crystal, symmetry, system, theory, result
SnCSi6, R3m, -, GFN1-xTB (tight binding), average volume per atom 19.8 Å^3/atom
ZrSnSSe3, P3m1, +1% (0001) biaxial strain, PBE+D3(BJ), strain perpendicular to the (0001) plane -0.609 %